ordered MgSb0.25As1.75 (P1) by MS2 -> energy relative to the composition-weighted average of MgSb2 and MgAs2 in their Pna21 forms 9.508 meV/atom
ordered MgSb1.25As0.75 (P1) by MS2 -> energy relative to the composition-weighted average of MgSb2 and MgAs2 in their Pna21 forms 9.760 meV/atom